formula, space group, method, atomic volume [Å3/atom]
orthorhombic C7H6BNO2, Fdd2, r²SCAN+rVV10, 9.5
Y6Mg23Co, Fm-3m, r²SCAN, 24.3
tetragonal Ru2 Sc1 Sn1, P4/mmm, r²SCAN, 16.2
VMnFeSi, F-43m, r²SCAN, 10.9
cubic Al12 Y17, I-43m, r²SCAN, 24.5
monoclinic Cr1 Ni3 O16 P4, Pm, r²SCAN+U, 10.7
monoclinic Fe1 Rh3 Sb8, P2/m, r²SCAN, 22.2
orthorhombic Ca6 In5 Sn1, Cmmm, r²SCAN, 28.2